DFT results

crystal & space group & case & theory & remark & result \\
\hline
monoclinic ZrO2 & P21/c & Ta on Zr's site, net spin 0 μB at charge +1 and 1 μB at charge 0 & HISS & such values missed their lab check & vertical emission energy for recombination of a conduction band electron with the defect in charge state +1 0.11 eV; vertical photoionization energy for electron emission from charge state 0 1.97 eV \\
c-silicon & - & Fᵢ–Pt_Si pair, net spin moment: 1 μB for charge 0, 0 μB for charge -1, metastable defect configuration for charge 0 & HSE06 & such energies were too low in their lab check & vertical emission energy for recombination of a conduction band electron with the defect in charge state 0 0.49 eV; vertical photoionization energy for electron emission from charge state -1 0.76 eV; E_em for hole capture at q = -1 (vertical, if radiative) 0.38 eV; vertical photoionisation energy for hole release from charge state 0 0.65 eV \\
ordered Hf₀.₅Zr₀.₅O₂ & Pc & C_O, O position, neighbour shell 2 Hf + 2 Zr averaging 2.19 Å, spin moment 0 μB at q = +2, 1 μB at q = +1, metastable at q = +1 & DD-r2SCAN & it has rearranged away from the named sites; one charge is never the lowest (negative U); the host also self-traps holes; such values missed their lab check & E_em for hole capture at q = +1 (vertical, if radiative) 3.62 eV; vertical photoionisation energy for hole release from charge state +2 5.81 eV \\
monoclinic hafnium oxide & P2₁/c & Hᵢ–V_O pair, 3-coordinate O site, mean O–Hf bond length 2.08 Å, spin-only moments 0 μB (charge +3) and 1 μB (charge +2) & HSE06 & one charge is never the lowest (negative U); the pair isn't bound at some charges; such energies were too low in their lab check & vertical emission energy for recombination of a conduction band electron with the defect in charge state +3 0.92 eV; vertical photoionization energy for electron emission from charge state +2 3.45 eV \\